Computed values

AM05 gives MoAlB MAB phase (Cmcm) a D(E) averaged from about 0.4 eV below to about 0.4 eV above E$_{F}$ of 0.235 states/eV per atom. DFT (PBE) gives ordered Sn$_{0.2}$Si$_{0.3}$Ge$_{0.5}$ (Cm) a D(E) averaged from about 0.4 eV below to about 0.4 eV above E$_{F}$ of 0.085 states/eV per atom. DFT (r2SCAN) gives Ni$_{\mathrm{Pd}}$ in NbPdSi (Pnma) (dopant: Ni, 25%) a D(E) averaged from about 0.4 eV below to about 0.4 eV above E$_{F}$ of 0.539 states/eV per atom. PW91 predicts that neutral Ti$_{\mathrm{Sc}}$ in ScTiN$_{2}$ (R-3m) (28-site supercell) has a D(E) averaged from about 0.4 eV below to about 0.4 eV above E$_{F}$ of 0.319 states/eV per atom. SCAN gives Zr$_{6}$CN$_{5}$ (C2/m) a D(E) averaged from about 0.4 eV below to about 0.4 eV above E$_{F}$ of 0.286 states/eV per atom. DFT (LDA) predicts that PbSi$_{5}$Ge$_{4}$C$_{2}$ (Cm) has a D(E) averaged from about 0.4 eV below to about 0.4 eV above E$_{F}$ of 0.123 states/eV per atom. r2SCAN+D3(BJ) predicts that Heusler LiAg2In (Fm-3m) has a D(E) averaged from about 0.4 eV below to about 0.4 eV above E$_{F}$ of 0.276 states/eV per atom. DFT (PBEsol) gives neutral Si$_{\mathrm{i}}$ in TaSiC$_{2}$ (P3m1) (36-site supercell) a D(E) averaged from about 0.4 eV below to about 0.4 eV above E$_{F}$ of 0.275 states/eV per atom.